Task: estimate the SCAN+rVV10 result for UFe3B2 (P6/mmm) (+1.5% biaxial strain in the (0001) plane).
Answer: density of electronic states g(E) within roughly 0.2 eV on either side of the Fermi level 0.570 states/eV per atom, elastic strain energy 6.843 meV per atom and mean in-plane normal stress in the tension-positive convention 8.887 GPa

Task: estimate the DFT-r2SCAN result for Ca2Ta2O7 (Fd-3m).
Answer: electron band mass 0.71 m₀

Task: estimate the optB86b-vdW result for MoW3S7Te (P3m1).
Answer: formation enthalpy -0.85 eV per atom

Task: estimate the DFT-r2SCAN result for CrTe2 (Pnnm) ((001)-plane biaxial strain: -1%) (remark: not the ground state).
Answer: density of electronic states g(E) within roughly 0.2 eV on either side of the Fermi level 0.556 states/eV per atom, largest local magnetic moment (spin contribution) 3.101 μB, elastic strain energy 2.120 meV per atom and mean in-plane normal stress in the tension-positive convention -1.309 GPa